With PET-OMat-S (machine-learned potential), we obtain for CuCdZn5Se7 (R3m) a lowest Γ-point phonon frequency excluding acoustic modes (imaginary reported as negative) of 24.58 cm-1.
With PET-OMat-S (machine-learned potential), we obtain for TiIrGe (P-6m2) (+1.5% uniaxial strain along [0001]) a lowest Γ-point phonon frequency excluding acoustic modes (imaginary reported as negative) of 103.3 cm-1.
Calculations on Cu2Lu2STe3 (C2) with r2SCAN yield a lowest Γ-point phonon frequency excluding acoustic modes (imaginary reported as negative) of 47.66 cm-1.
With PBEsol, we obtain for SnS2 (Fd-3m) a lowest Γ-point phonon frequency excluding acoustic modes (imaginary reported as negative) of 57.52 cm-1 and a birefringence n∥ − n⊥ relative to the optic axis of 0.000. As measured, SnS2 (CdI2 type, P-3m1) has a size of the birefringence of 0.69 (single crystal, at 690 nm).
Calculations on Na2TlPS4 (I-42m) with r2SCAN yield a lowest Γ-point phonon frequency excluding acoustic modes (imaginary reported as negative) of 41.49 cm-1, a mean clamped-ion dielectric constant of 4.517, an orientationally averaged refractive index in the long-wavelength limit of 2.125 and a birefringence n∥ − n⊥ relative to the optic axis of 0.113.
With r2SCAN, we obtain for Zr2As (I4/mmm) a lowest Γ-point phonon frequency excluding acoustic modes (imaginary reported as negative) of 94.19 cm-1.
Calculations on Ba3MoO6 (C2/m) (-0.75% biaxial strain in the (001) plane) with r2SCAN yield a lowest Γ-point phonon frequency excluding acoustic modes (imaginary reported as negative) of 75.63 cm-1, a mean clamped-ion dielectric constant of 4.478 and an orientationally averaged refractive index in the long-wavelength limit of 2.116.
Calculations on Na2TlInBr4 (P2/m) (+3% uniaxial strain along [100], other dimensions held) with PBEsol yield a lowest Γ-point phonon frequency excluding acoustic modes (imaginary reported as negative) of 29.94 cm-1.
Calculations on SrAg2Al (R-3m) with optB88-vdW yield a lowest Γ-point phonon frequency excluding acoustic modes (imaginary reported as negative) of 85.44 cm-1.
Calculations on SrZrSi2O7 (C2) (+1% biaxial strain in the (001) plane) with r2SCAN yield a lowest Γ-point phonon frequency excluding acoustic modes (imaginary reported as negative) of 52.21 cm-1, a mean clamped-ion dielectric constant of 3.187 and an orientationally averaged refractive index in the long-wavelength limit of 1.785.
Calculations on CsKAl2Pb2 (P4mm) (on the lattice of CsKIn2Pb2) with PBEsol yield a lowest Γ-point phonon frequency excluding acoustic modes (imaginary reported as negative) of 35.65 cm-1.
With PET-MAD-S 1.6+D3(BJ) (machine-learned potential), we obtain for ZnSnSb2 (I-42d) (-3% uniaxial strain along [110], other dimensions held) a lowest Γ-point phonon frequency excluding acoustic modes (imaginary reported as negative) of 52.02 cm-1.
Calculations on CsBi2F7 (Cmmm) with PBEsol yield a lowest Γ-point phonon frequency excluding acoustic modes (imaginary reported as negative) of -31.25 cm-1, a mean clamped-ion dielectric constant of 2.926 and an orientationally averaged refractive index in the long-wavelength limit of 1.711.
With PBEsol, we obtain for BiInF6 (R-3) (remark: doubtful) a lowest Γ-point phonon frequency excluding acoustic modes (imaginary reported as negative) of 70.59 cm-1.
Calculations on AgAlSiS4 (I-4) with PBEsol yield a lowest Γ-point phonon frequency excluding acoustic modes (imaginary reported as negative) of 64.92 cm-1, a mean clamped-ion dielectric constant of 5.700, an orientationally averaged refractive index in the long-wavelength limit of 2.388 and a birefringence n∥ − n⊥ relative to the optic axis of 0.000.
Calculations on CdZn4S3Se2 (R3m) with PBEsol yield a lowest Γ-point phonon frequency excluding acoustic modes (imaginary reported as negative) of 31.71 cm-1.
With PET-MAD-S 1.6 (machine-learned potential), we obtain for BaPdP2 (Cmcm) a lowest Γ-point phonon frequency excluding acoustic modes (imaginary reported as negative) of -215.5 cm-1.
Calculations on PdPt2Bi2 (R-3m) (-2% biaxial strain in the (0001) plane) with r2SCAN yield a lowest Γ-point phonon frequency excluding acoustic modes (imaginary reported as negative) of 79.89 cm-1.
With r2SCAN, we obtain for CoPt2Cu (Pmmm) a lowest Γ-point phonon frequency excluding acoustic modes (imaginary reported as negative) of 81.90 cm-1.
With SevenNet-0 (machine-learned potential), we obtain for WInO4 (P2_1/c) (-2.4% uniaxial strain along [100]) a lowest Γ-point phonon frequency excluding acoustic modes (imaginary reported as negative) of -39.49 cm-1.
Calculations on TaWMo2P4 (Fmm2) with PBEsol yield a lowest Γ-point phonon frequency excluding acoustic modes (imaginary reported as negative) of 107.9 cm-1, a λ of 0.273 and an average distance an electron travels between collisions at 300 K of 8.527 nm.
Calculations on AgCuZnSiTe4 (I-4) with HSE03+SOC yield a lowest Γ-point phonon frequency excluding acoustic modes (imaginary reported as negative) of 45.78 cm-1.
Calculations on SrPtBi2 (Cmmm) with PBEsol yield a lowest Γ-point phonon frequency excluding acoustic modes (imaginary reported as negative) of 53.26 cm-1.
Calculations on Ti3Ir2NiAl3 (P-62m) (+4.5% biaxial strain in the (0001) plane, other dimensions held) with HSE06 yield a lowest Γ-point phonon frequency excluding acoustic modes (imaginary reported as negative) of 91.36 cm-1.